Task: estimate the PBEsol on rescaled r²SCAN geometries result for an unsupported 1.28-nm-thick nanosheet with (0001) faces, made of CW [P-6m2] (9 atomic layers, W-terminated on both sides, ordered F adlayer of 6.8 atoms/nm² on the top surface, T = 300 K, transport along [11-20]) (remark: not checked against measurements).
Answer: ballistic conductance per width 6.03 G₀/nm, ballistic conductance per cross-sectional area 0.367 ×10¹⁵ S/m², ratio to the bulk's ballistic conductance per area 1.21, ratio to the bulk's conductivity (at the same constant relaxation time) 1.08 and ratio to the clean film's ballistic conductance (along the same crystal direction) 0.862

Q: What does r²SCAN-D4/SMD//B3LYP-D4 give for the aqueous cleavage of the Si-P bond of SiH2(OH)-PH2 (a cluster model of phosphorus-doped silicon) by F⁻ with NH4⁺ (associative route in 1 M pre-associated etchant with 3 extra explicit solvent waters) (remark: this method missed its lab check)?
A: The Gibbs energy barrier at 25 °C (largest rise from the reactants or any minimum reached first) is 43.2 kJ/mol and the log10 of the Eyring rate per bond in s⁻¹ (25 °C, 1 mol/L of preassociated etchant) is 5.2.

Q: What does r²SCAN+rVV10 give for the band of the rock of CH2 bonded to C and Si (mixed with the rock of CH2 bonded to two C; one mode per cell) at the reacting site after the step O-H* + O-Si(nPr)Cl2* → (O)2Si(nPr)Cl* + HCl (earlier: Si(nPr)Cl3 binds at O-H and loses Cl as HCl) on amorphous SiO2 with 4.1 OH/nm² (1.5 nm² surface cell) (remark: one small patch, and a learned potential made the glass; the product may have lower forms; less sure, as it couples to atoms that were held)?
A: The share of the named motion in the band is 52 %.

Task: estimate the LAK on r²SCAN geometries result for an In atom (neighbours O at 2.12, 2.13, 2.16 and 2.27 Å; H at 1.77 Å; nearest metal Ga at 3.17 Å; 1.77 Å from the defect) at an O vacancy holding two H (charge 0; as two H on metals; the missing O was bonded to 1 In, 1 Ga and 1 Zn; nearest metals Ga at 1.7 Å, Zn at 2.1 Å, In at 2.3 Å, Ga at 3.3 Å and Ga at 3.7 Å) in amorphous 1:4:1 indium-gallium-zinc oxide (remark: such values missed their lab check, which had only other elements; a learned potential made the glass).
Answer: quadrupole coupling C_Q of ¹¹⁵In 319 MHz and field-gradient asymmetry η 0.69

Task: estimate the r2SCAN meta-GGA result for an O atom (bonded to 1 In and 2 Ga; 2.39 Å from the defect) at an O vacancy holding one H (charge -1; as H on metal; the missing O was bonded to 1 In, 1 Ga and 2 Zn; nearest metals Zn at 1.6 Å, Zn at 1.8 Å, Ga at 2.2 Å, In at 2.3 Å and Zn at 2.6 Å) in amorphous 1:3:6 indium-gallium-zinc oxide (remark: not checked against measurements; a learned potential made the glass; it may ionize in a larger cell; metals trap two of the electrons, and in HSE06 such forms are almost never as stable as charge +1; without the cell's charged background, about 0.2 eV higher per unit of positive charge; with the core hole its sign may differ).
Answer: initial-state O 1s binding-energy shift (relative to its element's mean in the defect-free film) -0.19 eV and initial-state O 1s binding-energy shift (relative to the same atom without the defect) -0.42 eV

Task: estimate the harmonic transition-state theory on rev-vdW-DF2 result for the dissociation of adsorbed Si2H6 into adsorbed SiH3SiH2 and H on F-precovered Ir(211) (12.8 F atoms per nm²) (supercell area of 1.09 nm²) (remark: this method missed its lab check on clean surfaces' barriers; the layer rearranges into a higher form than its reference, and a lower one may exist; the barrier may be too low, as DFT didn't follow the whole path; an earlier saddle may be higher).
Answer: log10 of the reaction probability per collision from the gas (300 °C, if the layer doesn't block it) 0.0

Q: What does transition-state theory with Eckart tunneling on PW6B95-D3(BJ)//ωB97X-D3(BJ) give for the gas-phase addition Mo((CH3)3CN)2Cl2 + SiH4 → MoH(SiH3NC(CH3)3)((CH3)3CN)Cl2 (remark: not checked against measurements; may be far slower at low pressure)?
A: The log10 of the rate constant in cm³ molecule⁻¹ s⁻¹ (100 °C, high-pressure limit) is -24.8, the log10 of the rate constant in cm³ molecule⁻¹ s⁻¹ (200 °C, high-pressure limit) is -22.6, the log10 of the rate constant in cm³ molecule⁻¹ s⁻¹ (300 °C, high-pressure limit) is -21.1 and the log10 of the rate constant in cm³ molecule⁻¹ s⁻¹ (400 °C, high-pressure limit) is -20.0.

Q: What does r2SCAN meta-GGA give for a Zn atom (bonded to 4 O; 3.97 Å from the defect) at an O vacancy (charge +2; the missing O was bonded to 1 Ga and 3 Zn; nearest metals Zn at 2.2 Å, Ga at 2.2 Å, Zn at 2.2 Å, Zn at 2.6 Å and Ga at 3.2 Å) in amorphous 2:1:3 indium-gallium-zinc oxide (remark: not checked against measurements; a learned potential made the glass; includes a lasting rearrangement of the glass; without the cell's charged background, about 0.2 eV higher per unit of positive charge; with the core hole its sign may differ)?
A: The initial-state Zn 1s binding-energy shift (relative to its element's mean in the defect-free film) is -0.14 eV and the initial-state Zn 1s binding-energy shift (relative to the same atom without the defect) is -0.34 eV.